Within HSE06, Ag_Y^× in Y2PtAg (space group P4/mmm, #123) (32 atoms per supercell) is found to have a N(E) within ~0.4 eV of E_F of 0.531 states/eV per atom.

Within optB88-vdW, AuIn (space group P63/mmc, #194) is found to have a N(E) within ~0.4 eV of E_F of 0.408 states/eV per atom.